Calculated properties

Task: estimate the PBE+U result for SrFe2Mn2O8 [R-3].
Answer: magnetic moment 0.00 μB per atom

Q: What does DFT (PBEsol) give for WVN2 [P4/mmm] (remark: doubtful)?
A: The magnetic moment is 0.15 μB per atom.

Task: estimate the DFT (PBE) result for CrTi6C4Zr [P-6m2].
Answer: magnetic moment 0.20 μB per atom

Q: What does PBE+D3(BJ) give for NbReS4 [P-6m2]?
A: The magnetic moment is 0.04 μB per atom.

Experimentally, Ru2FeSn (Fm-3m) has a saturation moment per atom of 0.825 μB (Heusler, 77 K, in a field of 7 kOe).
Task: estimate the AM05 result for L21 Ru2FeSn.
Answer: magnetic moment 1.01 μB per atom

Task: estimate the DFT (PBE) result for LiNd2AgP4 [P-4m2].
Answer: magnetic moment 0.73 μB per atom

Task: estimate the rev-vdW-DF2 result for NiAg [Pm-3m].
Answer: magnetic moment 0.12 μB per atom

Q: What does LDA+U give for CdCl2-type cobalt dichloride [R-3m] (uniaxially strained by -0.8% along [11-20])?
A: The magnetic moment is 1.00 μB per atom.